Within r2SCAN shifted to the HSE06 gap, Sr3Al3Ge2SbO14 [#150] is found to have a refractive index at 589 nm (across c) of 1.73 and a refractive index at 589 nm (along c) of 1.75.
Within r2SCAN+U, Na2YVF8 [#65] is found to have a computed least direct gap of 1.84 eV.
KSrTiF6 [#74] was studied in DFT-HSE06, where its sizes of the largest moments within atomic spheres (Ti) equals 0.71 μB.
Within r2SCAN+rVV10, La4Sb2O [#11] is found to have an electrons per atom (filled shells, Sb 5p) of 3.7, a band centre from the Fermi level (filled shells, Sb 5p) of -2.55 eV, an electrons per atom (filled shells, O 2p) of 4.6 and a band centre from the Fermi level (filled shells, O 2p) of -5.45 eV.
Within DFT-r2SCAN, ScNi2P2 [#139] is found to have a quadrupole coupling size (Ni) of 4.28 MHz, a highest NQR line (Ni) of 2.14 MHz, a field gradient Vzz (P) of 4.93 ×10²¹ V/m² and a field gradient's asymmetry (P) of 0.00.
La6Ag2In [Immm] was studied in DFT-r2SCAN, where its states at the Fermi level equals 1.24 per eV per atom.
Sn2Se2S [#36] was studied in r2SCAN+rVV10 (remark: elastically unstable), where its elastic constant (C11) equals 58.5 GPa, its elastic constant (C12) equals 36.9 GPa, its elastic constant (C13) equals 37.7 GPa, its elastic constant (C22) equals 55.3 GPa, its elastic constant (C23) equals 44.4 GPa and its elastic constant (C33) equals 117 GPa.
Within DFT-r2SCAN, CrMn2CuN [P-4m2] is found to have an electrons per atom (filled shells, Cr 3d) of 5.0, a band centre from the Fermi level (filled shells, Cr 3d) of -2.37 eV, an electrons per atom (filled shells, Mn 3d) of 5.5, a band centre from the Fermi level (filled shells, Mn 3d) of -3.29 eV, an electrons per atom (filled shells, Cu 3d) of 9.7 and a band centre from the Fermi level (filled shells, Cu 3d) of -3.19 eV.
C6H14CuN4O12 [#2] was studied in r2SCAN+rVV10, where its energy above hull equals 70 meV/atom, its cohesive energy equals 4.55 eV/atom and its density equals 2.08 g/cm³.
Sc4Ni7Ge6 [#229] was studied in DFT-r2SCAN, where its nearest neighbours (Ni–Ge) equals 2.43 Å and its nearest neighbours (Sc–Ni) equals 2.78 Å.
Within DFT-r2SCAN, Sc2CrPd9 [#123] (remark: metallic, and in good metals electrons carry most of the heat) is found to have a bulk over shear modulus of 2.74, a longitudinal sound speed of 4.91 km/s, a transverse sound speed of 2.44 km/s, a mean sound speed of 2.73 km/s, a Debye temperature of 327 K and a minimum lattice thermal conductivity of 0.88 W/(m K).
BaPd2Ga3 [#63] was studied in DFT-r2SCAN, where its electrons per atom (filled shells, Ba 5p) equals 5.9, its band centre from the Fermi level (filled shells, Ba 5p) equals -13.76 eV, its electrons per atom (filled shells, Pd 4d) equals 9.3, its band centre from the Fermi level (filled shells, Pd 4d) equals -3.51 eV, its electrons per atom (filled shells, Ga 4s) equals 1.2 and its band centre from the Fermi level (filled shells, Ga 4s) equals -6.59 eV.
Hf3CuBi [#12] was studied in DFT-r2SCAN, where its states at the Fermi level equals 0.75 per eV per atom.
Within DFT-r2SCAN, La3Au8Al3 [#12] is found to have an electrons per atom (filled shells, Al 3p) of 2.4 and a band centre from the Fermi level (filled shells, Al 3p) of -3.30 eV.
Er2CF2 [#164] was studied in DFT-r2SCAN (remark: 4f levels left out), where its energy above hull equals 0.0 meV/atom and its density equals 9.10 g/cm³.
Y2MnAlC [#123] was studied in DFT-r2SCAN, where its mean interband ε2 from 800 to 2500 nm equals 20.
RbAgMn2Br8 [P-3] was studied in r2SCAN+U+rVV10, where its mean Bader basin volume (Rb) equals 30.0 Å³, its mean Bader basin volume (Ag) equals 16.7 Å³, its mean Bader basin volume (Mn) equals 14.4 Å³ and its mean Bader basin volume (Br) equals 35.6 Å³.
CaIrZnAl [#12] was studied in DFT-r2SCAN, where its nearest neighbours (Ir–Al) equals 2.49 Å, its nearest neighbours (Ir–Zn) equals 2.57 Å and its nearest neighbours (Ca–Ir) equals 2.95 Å.
TaNb2Sn [#131] was studied in DFT-r2SCAN, where its states at the Fermi level equals 1.07 per eV per atom.
C6H6O4 [#11] was studied in r2SCAN+rVV10, where its formation energy equals -0.32 eV per atom.
Within DFT-r2SCAN, Y6Ag5Ga [Cmmm] is found to have a mean Bader charge (Y) of 1.59 e, a mean Bader charge (Ag) of -1.57 e and a mean Bader charge (Ga) of -1.69 e.
CrSi [P4/nmm] was studied in DFT-r2SCAN, where its permittivity at 633 nm (ε1) equals 1.8 and its permittivity at 633 nm (ε2) equals 17.
Within r2SCAN+rVV10, RbMgAuSe2 [#67] is found to have a shear modulus of 9.5 GPa, a Young's modulus of 25.3 GPa, a Poisson ratio of 0.33, a density of 5.59 g/cm³, a hydrostatic bulk modulus of 25.3 GPa and a universal anisotropy index of 1.9.
Ag5In2Sn [#139] was studied in DFT-r2SCAN, where its unscreened plasma energy of free electrons equals 7.05 eV, its least unscreened plasma energy over polarisations equals 6.51 eV, its lowest plasmon equals 9.74 eV, its plasmonic quality −ε1/ε2 at 633 nm equals 1.1, its sunlight absorbed by an opaque piece equals 20 % and its daylight through a 10 nm film equals 21 %.
PdAg [C2/m] was studied in DFT-r2SCAN, where its reflectance (450 nm) equals 52 %, its reflectance (550 nm) equals 56 %, its reflectance (633 nm) equals 61 % and its reflectance (650 nm) equals 61 %.
HfNiPdPt [#47] was studied in DFT-r2SCAN, where its computed band gap with spin-orbit coupling equals 0.00 eV.
NiFeTe2 [#115] was studied in r2SCAN+rVV10, where its volume equals 22.5 Å³ per atom.
Within r2SCAN+U+rVV10, Rb2CoBr4 [#62] is found to have a gap slope with pressure of -89.9 meV/GPa, a computed gap slope with log volume of 1.28 eV, a computed least direct gap slope with log volume of 1.25 eV, a log moment slope with log volume of 0.01 and a hydrostatic bulk modulus of 14.2 GPa.
Within DFT-r2SCAN, SrPd2P2 [P4/mmm] is found to have an interband ε2 (0.5 eV) of 39, an interband ε2 (0.75 eV) of 50, an interband ε2 (1 eV) of 19, an interband ε2 (1.25 eV) of 12, an interband ε2 (1.5 eV) of 11 and an interband ε2 (2 eV) of 10.
Within r2SCAN+rVV10, Eu2AsI [R-3m] is found to have a formation energy of -1.68 eV per atom.
Within r2SCAN+U+rVV10, Ti2VCl6 [#12] is found to have an energy above hull of 1 meV/atom and a density of 2.95 g/cm³.
Within r2SCAN+rVV10, Cs2BeCrS4 [#70] is found to have an electron mass (along a) of 4.5 m_e and an electron mass (along b) of 11 m_e.